Computed values

transition-state theory on ωB97M-V//PBE0-D3(BJ) run on the gas-phase reaction IrF3 + H2 → IrHF2 + HF (remark: not checked against measurements; oxidative addition wasn't searched) finished: log10 of the pseudo-first-order rate constant in s⁻¹ at 100 Pa of co-reactant and 200 °C = 2.4, log10 of the pseudo-first-order rate constant in s⁻¹ at 100 Pa of co-reactant and 300 °C = 2.6, log10 of the pseudo-first-order rate constant in s⁻¹ at 100 Pa of co-reactant and 400 °C = 2.8
ωB97X-D3(BJ) run on gas-phase oxidative addition of H2 to Cu(acac) to form CuH2(acac), acac: acetylacetonate (remark: a species has a lower, rearranged form; a species is a high-lying triplet, not what would really form) finished: change in entropy from reactants to products at 298 K and 1 bar = -86.4 J/(mol K), vibrational zero-point term in ΔrH = 0.0 kJ mol⁻¹
HSE06+rVV10 on r2SCAN+rVV10 geometries run on lone Rh atom on a substrate-free pristine 1T-PtS2 single layer, landing site, 48 atoms in the sheet supercell finished: E_HOMO vs. vacuum level on the side with the atom = -5.33 eV, LUMO energy relative to the vacuum level on the atom's side = -4.46 eV
ωB97M-V//PBE0-D3(BJ) run on gas-phase reaction TiCl2(OH)2 → TiCl2(OH) + OH (remark: not checked against measurements) finished: bond dissociation enthalpy (BDE) at 298 K = 409.8 kJ mol⁻¹, Gibbs energy change on reaction at 298 K and 1 bar = 363 kJ mol⁻¹, Gibbs energy change on reaction at 500 K and 1 bar = 333 kJ mol⁻¹, Gibbs energy change on reaction at 700 K and 1 bar = 304 kJ mol⁻¹
LAK on r2SCAN geometries run on amorphous Ga-Zn oxide (Ga:Zn = 5:1), Ga atom (bonded to 4 O and 1 H; to 4 O without the defect; 2.18 Å from the defect) at interstitial H (charge -1; as H on metal; nearest metals Ga at 1.7 Å, Ga at 2.0 Å, Ga at 2.2 Å, Ga at 2.7 Å and Ga at 2.9 Å) (remark: such values missed their lab check; a learned potential made the glass; usually not the lowest form at this charge) finished: C_Q (e²qQ/h) of ⁷¹Ga = -20.0 MHz
r2SCAN meta-GGA run on amorphous InGaZnO4 (cooled at 270 K/ps), O atom (bonded to 2 In and 1 Ga; 2.88 Å from the defect) at interstitial H (charge -1; as a hydroxyl; nearest metals Zn at 2.4 Å, Ga at 2.4 Å, Ga at 2.8 Å, Ga at 3.4 Å and Ga at 3.6 Å) (remark: not checked against measurements; a learned potential made the glass; metals trap two of the electrons, and in HSE06 such forms are almost never as stable as charge +1; includes a lasting rearrangement of the glass; without the cell's charged background, about 0.2 eV higher per unit of positive charge; with the core hole its sign may differ) finished: O 1s binding energy shift in the initial-state approximation, relative to the O mean in the pristine film = 0.03 eV, defect-induced initial-state shift in the O 1s binding energy of the same atom = 0.08 eV
r2SCAN+rVV10 run on a single Ir adatom on Cu(111) under 1.5% of biaxial tension (remark: not checked against measurements; functionals disagree on its spin) finished: adatom migration barrier for hopping in the most favourable direction = 0.020 eV
scalar-relativistic r2SCAN run on titanium–cesium neutral-atom pair in isolation, lowest state found, repulsive part of V(R), classical collision of moving Cs with stationary Ti, lab-frame projectile energy (remark: not checked against measurements) finished: nuclear stopping power per unit atomic number density at 378 eV = 718 eV Å², nuclear stopping power per unit atomic number density at 1133 eV = 1300 eV Å², nuclear stopping power per unit atomic number density at 3777 eV = 2200 eV Å², nuclear stopping power per unit atomic number density at 11330 eV = 3370 eV Å²
LC-ωPBE run on a Si dangling bond (backed by two Si and one O) near the interface of HfO2 on Si(001), 0.4 Å into the Si from interface 1, the upper (001) face of Si against HfO2, total charge 0, reaction: Si• + H2 → Si-H + H (remark: one path at one site in one model; the released atom ends up bonded, not free; an end point may not be fully relaxed; the same calculation in HSE06 missed its lab check) finished: EIS relative to neutral DB + H2(g) = 0.22 eV, reaction energy from isolated reactants to isolated products = 0.81 eV
RPBE on rescaled rev-vdW-DF2 geometries run on S in place of one Al atom in the top plane of the Al-terminated Al3Ti(110) surface (remark: the same calculation in rev-vdW-DF2 missed its lab check on pure metals; reference state: not fully relaxed) finished: ΔE_seg (this site minus the equivalent site at 5.4 Å depth) = -1.36 eV
HSE06 (partly with r2SCAN force constants) + T-matrix and Boltzmann transport run on C [Fd-3m], La on C's site, charge -1, no free-carrier scattering, 1e20 defects/cm³ (remark: the same calculation in r2SCAN missed its lab check on dopants that give free carriers; from a small supercell, whose images affect the defect strongly) finished: mean inverse phonon lifetime at 4 THz from the defect mass difference alone = 9.3 ns⁻¹, mean inverse phonon lifetime at 6 THz from the defect mass difference alone = 240 ns⁻¹, mean inverse phonon lifetime at 8 THz from the defect mass difference alone = 710 ns⁻¹, mean inverse phonon lifetime at 12 THz from the defect mass difference alone = 96 ns⁻¹, mean inverse phonon lifetime at 16 THz from the defect mass difference alone = 59 ns⁻¹, mean inverse phonon lifetime at 24 THz from the defect mass difference alone = 75 ns⁻¹
rev-vdW-DF2//r2SCAN+rVV10 run on α-AlF3(01-12) with one extra AlF3 formula unit, reaction Al* + TMEDA(g) → Al(TMEDA)* (TMEDA = tetramethylethylenediamine) at the added Al atom (originally bonded to 5 F), in-plane supercell area: 1.92 nm2 (remark: not checked against measurements) finished: ligand uptake energy (negative = exothermic) = -2.59 eV